At the DFT (PBEsol) level, PdPtGe (Amm2) shows an a of 3.549 Å, a b of 11.43 Å, a unit-cell parameter c of 6.660 Å, a crystallographic density Dx of 13.80 g cm⁻³, an avg. NN distance rNN of 2.503 Å and a distance from palladium to the closest atom in its first coordination shell of 2.443 Å.